First-principles data

Compound & Space group & Method & Onset of direct absorption at 1 per μm [eV] & Calculated onset above band gap [eV] & Onset of direct absorption at 10 per μm [eV] & Direct absorption at 589 nm [per μm] & Efficiency of an ideal solar cell 0.5 μm thick by direct absorption [%] \\
\hline
LiHf(CO3)(PO4) & Pmn2_1 & r2SCAN shifted to the HSE06 gap & 7.09 & 0.05 & 7.58 & 0.00 & 0.0 \\
TlCeNbO5 & C2/c & r2SCAN shifted to the HSE06 gap & 3.67 & 0.22 & 4.36 & 0.00 & 0.7 \\